DFT results

1. H interstitial close to the Ge(001)/Al2O3 interface, a-Al2O3, 0.0 Å from interface 2 (bottom Ge(001) face against Al2O3), 1 O neighbours for q = +1, 1 Ge neighbours for q = -1: TASK (remark: one site in one model; its depth differs with its charge; the same calculation in HSE06 missed its lab check) +1/-1 CTL with respect to the VBM of Ge 0.61 eV
2. a Ge dangling bond (backed by three Ge) near the interface of GeO2 on Ge(110), 0.9 Å into the Ge from interface 1: hybrid DFT (HSE06) (remark: one site in one model; one charge is only metastable; this method failed its lab check on Si and SiC) +1/0 CTL with respect to the VBM of Ge -0.23 eV
3. Ge vacancy near the HfO2/Ge(001) interface, 4-fold Ge-coordinated site in Ge, 1.8 Å away from interface 1, where the upper Ge(001) face meets HfO2: hybrid DFT (HSE06) (remark: one site in one model; one charge is only metastable; includes a wider rearrangement of the stack; not converged with the cell's size; this method missed its lab check) -3/-4 CTL with respect to the VBM of Ge 1.19 eV, CTL (-3/-4) depth below the Ge CBM -0.52 eV, -3/-4 CTL referenced to the VBM of amorphous HfO2 3.05 eV, Ec − E(-3/-4), amorphous HfO2 2.50 eV